DFT results

We ran PET-OMat-S (machine-learned potential) on VTaC₂ (space group P6̄m2) and found that its elastic constant C44 is 119.5 GPa and its Poisson's ratio (Voigt–Reuss–Hill average) is 0.353.
When Li2CaPbO4 (space group I-42m) is calculated with PBEsol, the elastic constant C44 is 22.43 GPa.